Calculations on a vanadium dopant on a U site in Na4 O5 U1 (I4/m) (1 out of 4) with DFT (PBEsol) yield a lattice constant a of 7.450 Å, a c lattice constant of 4.666 Å, an average distance from the impurity site to the 4 nearest atoms of 1.805 Å and a relative change in mean atomic volume of -1.330 %.

With r2SCAN meta-GGA, we obtain for Ge9 Si2 Sn1 (Cm) a lattice constant a of 13.37 Å, a lattice parameter b of 4.033 Å and a c lattice constant of 11.43 Å.

Calculations on an As dopant on a S site (As_S) (site 2 of 2) in Hf5 S4 Se6 (P-1) (1 out of 8) with r²SCAN+D3(BJ) yield a lattice constant a of 3.700 Å, a lattice parameter b of 7.056 Å, a c lattice constant of 14.18 Å, an average distance from the impurity site to the 3 nearest atoms of 2.634 Å and a relative change in mean atomic volume of -0.770 %.

With HSE06 hybrid DFT, we obtain for a S dopant on an O site (S_O) (site 3 of 4) in gamma-Y2Si2O7 (P2_1/c) (x_S = 7.14%) a lattice constant a of 4.743 Å, a lattice parameter b of 10.99 Å, a c lattice constant of 5.753 Å, an average distance from the dopant site to its nearest neighbor of 2.105 Å and a relative change in mean atomic volume of 4.614 %.